Relaxed structures from a DFT study of the ligand transfer F* + TiCl4 → Cl* + TiFCl3, which hands Cl to a top Sc atom (originally bonded to 5 F; already with 2 Cl in place of as many F) on ScF3(100) at its fivefold site

They can include metastable forms and reference structures, such as a clean host or a free molecule. Learned potentials proposed many of the starting structures, and made any amorphous part.

A slab (Cl6F88Sc30Ti), relaxed in r2SCAN+rVV10 with the first 35 atoms held:
125
Lattice="12.7155 0 0 0 12.7155 0 0 0 27.5" pbc="T T F"
F 8.837 1.39 6.002
F 1.21 3.934 6.002
F 6.298 6.477 6
F 11.379 9.02 6.001
F 3.749 11.561 6.002
Sc 8.912 1.263 7.825
Sc 1.282 3.806 7.824
Sc 6.368 6.349 7.822
Sc 11.455 8.892 7.823
Sc 3.825 11.435 7.824
F 10.866 0.598 7.906
F 0.639 1.844 7.917
F 3.237 3.141 7.907
F 5.725 4.387 7.915
F 8.323 5.684 7.906
F 10.812 6.931 7.918
F 0.694 8.227 7.902
F 3.183 9.474 7.919
F 5.78 10.771 7.904
F 8.268 12.017 7.918
F 4.487 0.663 8.087
F 6.963 1.904 8.101
F 9.573 3.205 8.089
F 12.049 4.447 8.099
F 1.943 5.748 8.091
F 4.419 6.989 8.096
F 7.029 8.292 8.088
F 9.506 9.533 8.1
F 12.117 10.835 8.087
F 1.877 12.076 8.102
Sc 0.005 0.001 8.293
Sc 5.091 2.544 8.293
Sc 10.177 5.087 8.293
Sc 2.548 7.63 8.292
Sc 7.634 10.173 8.293
F 8.966 1.135 10.012
F 1.337 3.686 9.986
F 6.418 6.215 10.005
F 11.511 8.791 9.976
F 3.903 11.291 9.975
F 12.628 0.248 10.191
F 5.009 2.735 10.196
F 10.109 5.214 10.2
F 2.478 7.761 10.21
F 7.541 10.352 10.203
F 12.157 10.821 11.825
F 4.509 0.622 11.919
F 9.618 3.168 11.912
Sc 1.288 3.799 11.938
F 7.038 8.26 11.946
Sc 11.45 8.913 11.949
Sc 3.816 11.44 11.925
F 1.93 12.142 11.864
Sc 8.923 1.272 11.99
F 7.008 1.95 11.977
F 12.121 4.51 12.031
F 1.968 5.694 12.032
Sc 6.37 6.356 11.981
F 4.46 7.025 12.017
F 9.539 9.581 11.998
F 10.752 7.015 12.111
F 10.81 0.569 12.24
F 0.599 1.92 12.243
Sc 5.104 2.53 12.211
F 3.174 3.121 12.187
Sc 10.187 5.079 12.231
F 8.266 5.666 12.231
F 0.615 8.202 12.207
F 3.134 9.562 12.236
F 5.691 10.778 12.23
Sc 0.017 12.698 12.207
F 5.692 4.452 12.269
Sc 2.546 7.623 12.27
Sc 7.627 10.171 12.257
F 8.234 12.102 12.265
F 11.478 9.359 13.95
F 8.796 1.546 14.038
F 1.289 3.862 14.036
F 6.35 6.539 14.025
F 3.655 11.689 14.015
F 5.054 2.23 14.174
F 10.244 4.669 14.179
F 2.6 7.506 14.221
F 7.596 9.992 14.197
F 0.372 12.427 14.154
F 11.077 7.011 14.754
F 10.943 0.714 15.115
F 5.89 4.354 15.717
Sc 11.419 8.737 15.836
Sc 1.343 3.77 15.942
F 8.473 6.058 15.855
Sc 3.739 11.49 15.928
F 8.426 12.019 15.912
Sc 9.117 1.131 15.953
Sc 10.422 5.568 15.985
Sc 6.429 6.317 15.989
F 7.097 1.699 16.097
F 0.615 8.182 16.09
F 9.544 9.376 16.132
F 3.165 9.604 16.103
F 5.626 10.88 16.085
Sc 12.553 12.649 16.092
F 0.617 1.895 16.221
Sc 5.246 2.485 16.158
F 3.237 3.118 16.21
F 12.237 4.605 16.224
F 4.517 6.877 16.184
F 12.087 10.685 16.219
F 2.008 5.591 16.309
Sc 2.589 7.599 16.347
F 6.888 8.232 16.326
Sc 7.614 10.139 16.313
F 4.414 0.618 16.418
F 1.845 12.104 16.43
Cl 9.488 3.415 17.001
F 10.884 7.152 17.139
Cl 10.847 0.329 17.863
F 5.561 3.009 18.058
F 7.611 10.431 18.119
F 2.564 7.733 18.172
Cl 6.661 5.641 18.465
Cl 7.599 1.362 19.222
Ti 6.888 3.452 19.482
Cl 8.686 4.188 20.504
Cl 5.445 3.415 21.092
